Simulation summary

According to hybrid DFT (HSE06), Ca3O12Sr (space group C2, #5) has an E_mix (ref. SrO3 and CaO3, both Aea2) of 2.249 meV per atom. At the MACE-MPA-0 (machine-learned potential) level, CaO6Sr (space group C2, #5) shows an E_mix (ref. SrO3 and CaO3, both Aea2) of -1.011 meV per atom. According to DFT (PBEsol), Sr3CaO12 (space group C2) has an E_mix (ref. SrO3 and CaO3, both Aea2) of 1.317 meV per atom and a directionally averaged hole effective mass (harmonic mean) of 2.124 mₑ.